RPBE//rev-vdW-DF2 run on SiCl(CH₃)₂* → SiClCH₃* + CH₃* on W(110) (remark: not checked against measurements) finished: reaction energy relative to isolated adsorbed species, without coadsorbate interactions = -0.07 eV
ωB97M-V//PBE0-D3(BJ) run on gas-phase reaction ZnHMe → ZnMe + H finished: BDE_298 = 335.1 kJ/mol, ΔrG (298 K, 1 bar) = 301 kJ/mol, ΔrG (500 K, 1 bar) = 277 kJ/mol, ΔrG (700 K, 1 bar) = 252 kJ/mol
scalar-relativistic Hartree-Fock run on Co–Kr pair (neutral atoms, isolated), ΔE = E_pair − ΣE_atom, lowest electronic state identified (remark: not checked against measurements) finished: interaction energy ΔE_int at 2 Å = 3.975 eV, interaction energy ΔE_int at 2.2 Å = 2.420 eV, interaction energy ΔE_int at 2.4 Å = 1.553 eV, interaction energy ΔE_int at 2.6 Å = 1.029 eV, interaction energy ΔE_int at 2.8 Å = 0.689 eV
B2GP-PLYP-D3(BJ)//ωB97X-D3(BJ) run on gas-phase dissociative electron attachment e⁻ + Nb(NtBu)H → NbH + NtBu⁻ (remark: not checked against measurements) finished: thermochemical onset at 0 K = 5.50 eV